Simulation summary

| crystal | symmetry | system | method | remark | result |
|---|---|---|---|---|---|
| HfZrO4 | Pc | nearest-neighbor Sr_Hf–Y_Hf pair, spin-1/2 center of approximate C1 symmetry in the 0 charge state, polar o-phase, Hf and Zr ordered on alternate (001) planes | DD-PBE0 on HSE06 geometries | a lower, rearranged state exists | net spin on all the Hf atoms -0.01 electrons; net spin on all the O atoms 1.04 electrons; net spin on all the Sr atoms 0.00 electrons; net spin on all the Y atoms 0.00 electrons; net spin on all the Zr atoms -0.03 electrons |
| o-HfO2 | Pca2_1 | W_Hf, charge state +1, total spin 1/2, approximate point group C1 | r2SCAN on HSE06 geometries | the electron may be partly the host's own | net spin on all the Hf atoms 0.04 electrons; net spin on all the O atoms 0.22 electrons; net spin on all the W atoms 0.74 electrons |